Computed values

compound & system & method & remark & isotropic ⁶⁹Ga hyperfine coupling [MHz] & principal ⁶⁹Ga hyperfine value (smallest in size) [MHz] & principal ⁶⁹Ga hyperfine value (middle in size) [MHz] & principal ⁶⁹Ga hyperfine value (largest in size) [MHz] \\
\hline
a-InGaZnO4 (low density, 5.53 g/cc) & Ga atom (neighbours O at 1.78, 1.86 and 1.89 Å; nearest metal In at 2.89 Å; 1.71 Å from the defect) with the most spin in its sphere at an O vacancy (charge +1; the missing O was bonded to 1 In and 2 Ga; nearest metals Ga at 1.7 Å, In at 1.8 Å, Ga at 2.5 Å, Zn at 3.4 Å and In at 3.4 Å) & HSE06 on r2SCAN geometries & not checked against measurements; a learned potential made the glass; this method's Ga and In couplings were 30 to 70% too small in two measured radicals; the isotropic part lacks core polarization; this form is never the stable one in HSE06 & 1179 & 1116 & 1119 & 1301 \\